First-principles data

Compound & Symmetry & Method & Result \\
\hline
tetragonal ZnAgRbO₂ & I4mm & DFT-LDA & average DOS within approximately ±0.2 eV of the Fermi level 0.094 states/eV per atom \\
Sr2Au3Ga & Pmm2 & PET-OMAD-S (machine-learned potential) & Voigt–Reuss–Hill shear modulus 20.04 GPa; Hill Young's modulus EH 53.48 GPa; νH 0.334; aggregate compressional wave velocity VP 2.912 km/s; vt (polycrystal) 1.453 km/s; elastic Debye temperature θD 167.4 K \\
tetragonal Ag₄Au & I4/m & PET-OMat-S (machine-learned potential) & elastic stiffness coefficient c44 34.01 GPa; νH 0.391; aggregate compressional wave velocity VP 3.282 km/s; vt (polycrystal) 1.389 km/s; elastic Debye temperature θD 179.0 K \\
orthorhombic BiCoSe & Pmn2₁ & DFT-LDA & cell volume per atom 19.0 Å³/atom \\